Simulation summary

With AM05, we obtain for cubic MgO6SrTaY (F-43m) (remark: doubtful: it includes the strain energy of another functional's geometry) an E_f of -3.0 eV/atom.
With r2SCAN meta-GGA, we obtain for trigonal Cu2Mg3P4Zn2 (P-3m1) an E_f of -0.5 eV/atom.
Calculations on Mg6SiGe3 (Imma) with r2SCAN meta-GGA yield an E_f of -0.1 eV/atom.
With MACE-MPA-0 (machine-learned potential), we obtain for rhombohedral Al5AsGa3N7 (R3m) an E_f of -0.9 eV/atom.
Calculations on trigonal CaN2O8Zr (P-3) with DFT (PBEsol) yield an E_f of -1.4 eV/atom.
With MACE-MPA-0+D3(BJ) (machine-learned potential), we obtain for rhombohedral Be2Hg3S5 (R3m) an E_f of -0.4 eV/atom.
With BEEF-vdW, we obtain for trigonal Ag2As2BaCa (P-3m1) an E_f of -0.8 eV/atom.
With HSE06 hybrid DFT, we obtain for trigonal Ge2Se5Sn4Te (P3m1) (remark: doubtful: it includes the strain energy of another functional's geometry) an E_f of -0.3 eV/atom.
Calculations on orthorhombic In2Se2SnTe2 (Imm2) with r2SCAN meta-GGA yield an E_f of -0.4 eV/atom.
With SevenNet-0 (machine-learned potential), we obtain for chalcopyrite AlCuSe2 an E_f of -0.6 eV/atom.
Calculations on orthorhombic CdCu2S4Sn (Ama2) with r2SCAN meta-GGA yield an E_f of -0.4 eV/atom.
Calculations on tetragonal Fe4GaGeIr2 (P-4m2) with HSE06 hybrid DFT yield an E_f of -0.3 eV/atom.
With DFT (PBEsol), we obtain for monoclinic Co3Ge4Zr (Pm) an E_f of -0.3 eV/atom.
With r2SCAN meta-GGA, we obtain for tetragonal BaN2Y2 (I4/mmm) an E_f of -1.3 eV/atom.
With N12, we obtain for zinc-blende SrO (F-43m) an E_f of -2.5 eV/atom. Measurements on SrO (NaCl type, Fm-3m) find a formation enthalpy of -592 kJ/mol (298 K).
With DFT (PBEsol), we obtain for cubic SnSrZn4 (F-43m) an E_f of -0.1 eV/atom.